Computed values

## amorphous In-Ga mixed oxide with a molar In-to-Ga ratio of 1:5, Ga atom (bonded to 4 O; 3.68 Å from the defect) at interstitial H (charge -1; as H on metal; nearest metals Ga at 1.6 Å, Ga at 2.9 Å, In at 3.4 Å, In at 3.4 Å and Ga at 3.5 Å)
HSE06 on r2SCAN geometries results
remark: such values missed their lab check; a learned potential made the glass; usually not the lowest form at this charge
quadrupole coupling C_Q of ⁷¹Ga: 13.1 MHz